Simulation summary

Ge(111), with one H on each top Ge atom, etch step (*Ge)GeH2Cl → *GeH + GeHCl(g) (GeHCl leaving), 1.25 nm² cell by HSE06-D3(BJ)//r2SCAN+rVV10 with a CCSD(T) cluster correction (remark: r2SCAN+rVV10 missed its lab check on barriers; the products lie above the transition state; the saddle covers only part of the step) => activation energy barrier 1.73 eV, overall energy barrier (largest increase from any state to a subsequent one, including desorption) 1.82 eV
N(CH3)2 adsorbed on Al/Rh-terminated RhAl(110) precovered with 11.9 Al per nm², 1.01 nm² cell by rev-vdW-DF2 (remark: this method missed its lab check on clean surfaces) => formation energy relative to CH₄(g), NH₃(g) and H₂(g) 0.38 eV, coverage-induced change in adsorption energy from the clean surface (positive if weaker) -0.97 eV
gaseous Zr(SH)4, name: tetrakis(sulfanyl)zirconium by G0W0@ωB97X-D3(BJ)//ωB97X-D3(BJ) (remark: not checked against measurements) => EB of occupied level 7 (numbered from the HOMO, degenerate levels grouped) 22.0 eV, EB of occupied level 8 (numbered from the HOMO, degenerate levels grouped) 22.3 eV, EB of occupied level 9 (numbered from the HOMO, degenerate levels grouped) 37.7 eV
Zn_Si defect 0.7 Å beneath the Si/Ti-terminated (210) surface of TiSi, axes b < c < a by BEEF-vdW on rescaled rev-vdW-DF2 geometries (remark: the same calculation in rev-vdW-DF2 missed its lab check on pure metals; run without spin, though it may be magnetic) => substitution energy of Zn for Si relative to bulk Zn and bulk Si 1.48 eV, ΔE_seg (this site minus the equivalent site at 5.0 Å depth) 0.20 eV
rhombohedral LaAlO3 (R-3c), Sn on Al's site, in its lowest form at each charge by HSE (remark: rough, as the host's stress is far from linear; not checked against measurements) => P_min (q = -1, EF at VBM), lowest principal value of the elastic dipole tensor Pij (P > 0 for expansion) 14.1 eV, intermediate principal value of the elastic dipole tensor (positive = expansive) for charge state -1, Fermi level at the VBM 26.7 eV, maximum eigenvalue of the elastic dipole tensor Pij for q = -1 and EF = E_VBM (positive = expansive) 48.7 eV
the reaction Rh(EtCp)(chd)* → Rh(cyclo[CH2CHCHCHCHCH])(EtCp)* + H* on Rh(211) precovered with 7.9 O per nm², 1.78 nm² cell, chd: 1,3-cyclohexadiene by optB88-vdW//rev-vdW-DF2 (remark: the same calculation in rev-vdW-DF2 missed its lab check on clean surfaces' barriers; the layer rearranges into a higher form than its reference, and a lower one may exist) => transition-state energy relative to the gas-phase reactant -0.22 eV, coverage-induced shift of the transition-state energy from its clean-surface value, both relative to the gas phase 2.71 eV
hydroxylated (1̄11) face of monoclinic-phase ZrO₂ bearing 4.5 bridging OH groups per square nanometer, surface O atom (bonded to 3 Zr, and to Al of the adsorbate; 0.9 Å below the adsorbate-free surface's top heavy atom) beside intact adsorbed AlMe2Cl, coverage 0.75 per nm² by r2SCAN on r2SCAN+rVV10 geometries (remark: partly dissociated, with a bond stretched by over 18%; a bond of the surface opens) => Bader charge on O in the ground state -1.48 e, atoms-in-molecules (AIM) charge on O with the core vacancy present and its charge counted -0.90 e
HF₂⁻ cleavage of Si-C in SiF₃-CH₂NH₂(aq), a cluster model of a low-κ film as made or after plasma, 3 further explicit waters, etchant at 1 mol/L, associative path by r2SCAN-D4/SMD//B3LYP-D4 (remark: this method missed its lab check) => ΔG for forming the first intermediate, an adduct, from the separate reactants at 25 °C -71.8 kJ/mol, Gibbs free energy of TS2 (Si–F bond formation) relative to the separated reactants at 25 °C -46.6 kJ/mol, Gibbs energy ΔG of the 2nd intermediate (addition complex) relative to the infinitely separated reactants at 25 °C -83.3 kJ/mol, Gibbs energy of the third transition state relative to the separated reactants (Si-C breaks and 3 H transfers, 25 °C) 25.3 kJ/mol, free energy of the product complex with respect to the isolated reactants at 25 °C -184.3 kJ/mol
gas-phase reaction Ir[MeC(NMe)2](CO)₂ + CH₃ → Ir(CH₃NC(CH₂)NCH₃)(CO)₂ + CH₄, Me-amd: N,N'-dimethylacetamidinate by ωB97X-D3(BJ) => entropy of activation at 298 K and 1 bar (doublet pathway, from separated reactants) -142.5 J/(mol K), vibrational zero-point component of Δ‡H on the doublet PES referenced to the separated reactants -1.8 kJ/mol
β-Si₃N₄(0001) (NH₂: 6.0 nm⁻², NH: 6.0 nm⁻²), band of the bend of CH bonded to two C (the 3rd highest in wavenumber of 9 such; 2 modes per cell) at the reacting site after the step N-H* + SiPh(OMe)3 → N-SiPh(OMe)2* + MeOH, 1.5 nm² cell by rev-vdW-DF2 (remark: such values missed their lab check in r2SCAN+rVV10; the product may have lower forms) => mean harmonic wavenumber weighted by IR intensity 1172 1/cm
amorphous In-Ga-Zn-O (In:Ga:Zn = 5:1:6), In atom (bonded to 4 O and 1 H; to 5 O without the defect; 1.83 Å from the defect) at an O vacancy holding one H (charge -1; as H on metal; the missing O was bonded to 2 In and 2 Zn; nearest metals Zn at 1.8 Å, In at 1.9 Å, In at 1.9 Å, Zn at 2.5 Å and Zn at 3.1 Å) by LAK on r2SCAN geometries (remark: such values missed their lab check, which had only other elements; a learned potential made the glass; the structure isn't a minimum in HSE06; metals trap two of the electrons, and in HSE06 such forms are almost never as stable as charge +1) => nuclear quadrupole interaction constant C_Q(¹¹⁵In) -253 MHz
tetragonal ordered Mg₀.₅Zn₀.₅Se (#115), selenium-site arsenic, an ordered alloy by DD-RSH-CAM (remark: this method missed its lab check on levels) => luminescence band width at 300 K for capture of an electron by the defect with charge 0 0.43 eV
ZrO₂ with the monoclinic P21/c structure, Er acceptors on 6.25% of the cation sublattice, O-site vacancies (1.56%) providing charge compensation, clamped to the polar phase's (001) plane at +2% biaxial strain, in its own lowest orientation, one quasi-random Zr30Er2O63 cell by r2SCAN+rVV10 (remark: not checked against measurements) => ΔE relative to the polar Pca2_1 film -58.1 meV per formula unit
aqueous equilibrium [Ce(H₂O)₈]³⁺ + C₆H₆NO₆³⁻ ⇌ [Ce(C₆H₆NO₆)(H₂O)₅] + 3 H₂O, ligand, in any protonation state: nitrilotriacetate by r2SCAN-D4/SMD//B3LYP-D4 with 12 explicit outer waters (remark: the same calculation in ωB97M-V/SMD missed its lab check; the method's mean absolute error on like measurements is 2.9 log units; Ce's f orbital was held fixed, which can move it by several kJ/mol) => common logarithm of the equilibrium binding constant at 25 °C 17.1
sp²-bonded amorphous phase of BN, reaction B-N + HBr → B-Br + H-N of one molecule with one B-N bond, at one 1.45 Å bond picked for a low transition state, with the attacked B bonded to 3 N, and the leaving N to 3 B at angles of 112° and 115° to the bond by PBE0-D3(BJ) on r2SCAN+rVV10 geometries (remark: the same calculation in r2SCAN+rVV10 missed its lab check on reaction energies; the glass is a bond-switching model; the molecule splits at another bond first; the attacked bond doesn't fully break) => overall reaction energy from the free gas molecule and guest-free glass to the product (negative if downhill) -0.99 eV
isolated Hf adatom on single-layer MoTe₂ by transition-state theory on HSE06//r2SCAN+rVV10 with r2SCAN+rVV10's prefactor (remark: the same calculation in r2SCAN+rVV10 missed its lab check on barriers; the adatom is metastable, as it's lower once it enters or rearranges the surface) => site-to-site jump frequency per path along the easiest direction at 25 °C 33 s⁻¹, site-to-site jump frequency per path along the easiest direction at 100 °C 5300 s⁻¹, site-to-site jump frequency per path along the easiest direction at 250 °C 1.7e+06 s⁻¹, site-to-site jump frequency per path along the easiest direction at 400 °C 4.3e+07 s⁻¹
zinc-blende indium antimonide (#216), potassium interstitial defect by r2SCAN+rVV10 with HSE06 band edges (remark: a lower state may be missing; this method missed its lab check) => highest stable defect charge state 1 e, lowest charge state that is stable 0.00 e
GaS/CuGaP₂Se₆ heterostructure (monolayer on polar monolayer), √3×√3 on 1×1 cells, rotated by 30°, the polar layer strained to fit, the polar layer's dipole towards GaS, which lies on its side with the Cu by HSE06 on r2SCAN+rVV10 geometries (remark: not checked against measurements) => calculated band gap Eg 1.99 eV
amorphous InGaZnO₄ quenched at 270 K/ps, In atom (bonded to 5 O; 3.32 Å from the defect) at an O vacancy with one H 4.0 Å away (charge -1; as H on metal; the missing O was bonded to 2 In and 1 Ga; the metals nearest to the vacant site are Zn at 1.7 Å, In at 2.0 Å, In at 2.5 Å, Zn at 3.0 Å and Ga at 3.5 Å) by r²SCAN (remark: not checked against measurements; a learned potential made the glass; it may ionize in a larger cell; metals trap two of the electrons, and in HSE06 such forms are almost never as stable as charge +1; without the cell's charged background, about 0.2 eV higher per unit of positive charge; with the core hole its sign may differ) => initial-state In 1s binding energy relative to the average for indium in the defect-free film -0.01 eV, In 1s binding energy shift without final-state effects, relative to the same atom in the absence of the defect 0.10 eV
glassy MgAl₂O₄, reaction Mg-O + HF → Mg-F + H-O of one molecule with one Mg-O bond, at one 1.96 Å bond picked for a low transition state, with the attacked Mg bonded to 5 O, and the leaving O to 2 Al and 1 Mg at angles of 109° and 133° to the bond by PBE0-D3(BJ) on r2SCAN+rVV10 geometries (remark: barely checked against measurements; a learned potential made the glass; other bonds change too; probably about 0.2 eV too low, to judge by coupled cluster on molecules; the search is unsure in glasses with a metal; the attacked bond doesn't fully break) => transition state energy ETS (referenced to the free gas and pristine glass) -0.20 eV
amorphous In-Ga-Zn-O (In:Ga:Zn = 3:2:1), O atom (bonded to 3 In; 3.93 Å from the defect) at an O vacancy with one H 2.0 Å away (charge -1; as H on metal; the missing O was bonded to 3 In and 1 Ga; the metals nearest to the vacant site are Ga at 1.8 Å, In at 1.8 Å, In at 2.2 Å, In at 2.4 Å and Ga at 3.8 Å) by r²SCAN (remark: such values missed their lab check; a learned potential made the glass; it may ionize in a larger cell; metals trap two of the electrons, and in HSE06 such forms are almost never as stable as charge +1) => NQCC C_Q for ¹⁷O 5.22 MHz, EFG asymmetry parameter η 0.48
the aqueous cleavage of the Hf-O bond of Hf(OSiH3)2(OH)-OSiH3 (a cluster model of a silicate of Hf) by HF with H3O⁺, 3 further explicit waters, etchant at 1 mol/L, its parts already together, a second alternative to the lowest path found, a path on which the metal first binds the new group by ωB97M-V/C-PCM//B3LYP-D4 (remark: this method missed its lab check; the metal has fewer neighbors than in many solids, so may react far more easily than its film; the metal may hold too few waters; ωB97M-V's barriers on metals are below measured ones; forms with a further bridge, which can be much lower, were left out) => ΔG‡(25 °C, largest rise from reactants or any earlier minimum) 30.2 kJ/mol
interstitial W atom in amorphous hydrogenated silicon carbonitride, a-SiCN:H, containing 21 at.% H, charge +3, Fermi level at mid-gap, mean over cells' lowest sites by r²SCAN (remark: not checked against measurements; the glass is a bond-switching model; the guest binds to a flaw of the glass in some cells; the glass settled further in some cells) => insertion energy relative to bulk W 4.63 eV, solution energy (atomic W reference) -3.30 eV
trimethylsilylated α-cristobalite SiO₂(101) (2.4 OSiMe3/nm², 2.4 OH/nm²), Si atom (in a molecule with no bond to the surface; bonded to 4 O) of intact adsorbed Si(OEt)4, coverage 0.61 per nm² by HSE06 ΔSCF on r2SCAN+rVV10 geometries (remark: not checked against measurements; one of several forms of this termination) => core-level Si 2p3/2 binding-energy shift (relative to Si bonded to 4 O in gaseous Si(OEt)4) -0.21 eV
Si dangling bond with three N back-bonds where P replaces the Si, near the Si₃N₄/Al₀.₂₅Ga₀.₇₅N interface on the polar faces, 5.1 Å into the amorphous Si3N4 from interface 2, the N face, (000-1), of Al0.25Ga0.75N against Si3N4 by r²SCAN (remark: one site in one model; the same calculation in HSE06 missed its lab check) => E(0/-1) − EV, with EV of Al₀.₂₅Ga₀.₇₅N 2.70 eV
the gas-phase ligand exchange SiH3OCH3 + BH3 → SiH4 + BH2OCH3 by transition-state theory with Eckart tunneling on CCSD(T)//ωB97X-D3(BJ) (remark: not checked against measurements; overstated, as the saddle lies below the reactants) => log10(k∞/cm³ molecule⁻¹ s⁻¹) at 100 °C -14.3, log10(k∞/cm³ molecule⁻¹ s⁻¹) at 200 °C -14.2, log10(k∞/cm³ molecule⁻¹ s⁻¹) at 300 °C -14.1, log10(k∞/cm³ molecule⁻¹ s⁻¹) at 400 °C -14.0
Al(CH3)3 adsorbed on Al/Co-terminated CoAl(110) precovered with 3.3 CH2CHCH2 per nm², 0.91 nm² cell by rev-vdW-DF2 => sum of net atomic Bader charges over the adsorbate 0.12 e, change in work function due to adsorption 0.29 eV, wavenumber of the stiffest harmonic adsorbate mode 3070 1/cm
ordered Hf₀.₅Zr₀.₅O₂ (#7), complex of an oxygen vacancy and zirconium-site lanthanum, on the O site with 1 Hf + 2 Zr neighbours at a mean 2.11 Å, net spin 1 μB at charge +2 and 0 μB at charge +1 by HSE (remark: such values missed their lab check) => energy of the effective phonon mode at charge +2, 1D configuration coordinate for the +2/+1 transition 28 meV, lattice relaxation energy in charge state +1, starting from the relaxed structure of charge state +2 1.48 eV, Huang–Rhys factor S for relaxation in charge state +1 from the geometry of charge state +2 41, energy of the effective phonon mode at charge +1, 1D configuration coordinate for the +2/+1 transition 31 meV, luminescence band width at 0 K for capture of an electron by the defect with charge +2 0.62 eV
hydroxylated (11̄02) surface of α-Al₂O₃ at OH coverages of 4.1 nm⁻² (terminal) and 4.1 nm⁻² (bridging), band of the O-H stretch of hydrogen-bonded OH bonded to three Al (the 2nd highest in wavenumber of 3 such; one mode per cell) at the reacting site after the step O-H* + SiMe3(NMe2) → O-SiMe3* + HNMe2, 1.2 nm² cell by r2SCAN+rVV10 (remark: the product may have lower forms) => d_avg of the bonds involved in the stretching mode 1.009 Å, axial component of the bond's Cartesian interatomic force constant 30.2 eV/Å², H···O hydrogen-bond length 1.68 Å
the aqueous equilibrium [Au(C5H7O2)(H2O)3]²⁺ ⇌ [Au(C5H7O2)(OH)(H2O)2]⁺ + H⁺, ligand, in any protonation state: acetylacetonate by ωB97M-V/SMD//B3LYP-D4 with 12 explicit outer waters (remark: this method missed its lab check; the method's mean absolute error on like measurements is 1.6 log units) => pKa value at 25 °C -0.9, standard Gibbs free energy of reaction at 25 °C -5.1 kJ/mol
one Si atom on free-standing monolayer 1H-WSe2 with two Se vacancies, one in each face and as close as they can be by rev-vdW-DF2 on r2SCAN+rVV10 geometries (remark: r2SCAN+rVV10 missed the one such barrier measured; bonds of the sheet break open; partly strain, at r2SCAN+rVV10's lattice constant) => TS energy for crossing the sheet (free-atom reference) -2.30 eV, transition-state energy for passing through, relative to an adatom on the pristine sheet -1.04 eV
amorphous In-Ga-Zn-O (In:Ga:Zn = 2:1:3), O atom (neighbours Zn at 1.95 Å (which has 4 O), Zn at 1.98 Å (4 O), Zn at 1.98 Å (4 O), Zn at 2.04 Å (4 O)), defect-free, quenched sample 4 by HSE06 ΔSCF on r2SCAN geometries (remark: not checked against measurements; a learned potential made the glass) => O 1s core-level binding energy shift relative to the O average in the defect-free film 0.15 eV